compound, system, method, remark, result
gaseous Al(O2CH)⁻, "doublet, rearranged, anion of: (formato)aluminium", ωB97X-D3(BJ), the ion is at best metastable, zero-point energy 0.617 eV; lowest harmonic wavenumber 96 cm-1; highest harmonic wavenumber 2926 cm-1
gaseous Si(O)Me, name: methyloxosilicon, ωB97X-D3(BJ), -, zero-point energy 1.063 eV; lowest harmonic wavenumber 79 cm-1; highest harmonic wavenumber 3182 cm-1
gaseous iPr-amd, "name: the neutral radical of the N,N'-diisopropylacetamidinato ligand", ωB97X-D3(BJ), -, zero-point energy 6.600 eV
gaseous Ta(NH2)5⁺, "doublet, cation of: pentaamidotantalum", ωB97X-D3(BJ), -, zero-point energy 3.443 eV
gaseous InCl2(OH2), name: aquadichloroindium, ωB97X-D3(BJ), -, zero-point energy 0.730 eV; lowest harmonic wavenumber 82 cm-1; highest harmonic wavenumber 3866 cm-1
gaseous Ir(PF3)2⁺, "singlet, cation of: bis(trifluorophosphine)iridium", ωB97X-D3(BJ), -, zero-point energy 0.635 eV
gaseous CrOF3⁻, "triplet, anion of: trifluorooxochromium", ωB97X-D3(BJ), -, zero-point energy 0.251 eV; lowest harmonic wavenumber 156 cm-1; highest harmonic wavenumber 1057 cm-1
gaseous AsOBr⁻, "doublet, anion of: bromooxoarsenic", ωB97X-D3(BJ), -, zero-point energy 0.082 eV
gaseous Zn(NHtBu)⁻, "singlet, anion of: (tert-butylamido)zinc", ωB97X-D3(BJ), -, zero-point energy 3.688 eV
gaseous TaF5(SMe2), name: (dimethyl sulfide)pentafluorotantalum, ωB97X-D3(BJ), -, zero-point energy 2.452 eV
gaseous OSiMe3, name: trimethylsiloxyl radical, ωB97X-D3(BJ), -, zero-point energy 3.084 eV
gaseous InH2⁻, "singlet, anion of: indium dihydride", ωB97X-D3(BJ), -, zero-point energy 0.201 eV
gaseous SeMe(NCO)⁺, "doublet, cation of: (isocyanato)(methyl)selenium", ωB97X-D3(BJ), -, zero-point energy 1.389 eV; lowest harmonic wavenumber 96 cm-1; highest harmonic wavenumber 3194 cm-1
gaseous NiCl2(OMe2)⁻, "doublet, in loosely held pieces, anion of: dichloro(dimethyl ether)nickel", ωB97X-D3(BJ), -, zero-point energy 2.260 eV
gaseous OCH3, name: methoxy radical, ωB97X-D3(BJ), -, zero-point energy 1.000 eV; lowest harmonic wavenumber 717 cm-1; highest harmonic wavenumber 3064 cm-1
gaseous BMe(OH)⁺, "singlet, cation of: hydroxo(methyl)boron", ωB97X-D3(BJ), -, zero-point energy 1.423 eV; lowest harmonic wavenumber 102 cm-1; highest harmonic wavenumber 3842 cm-1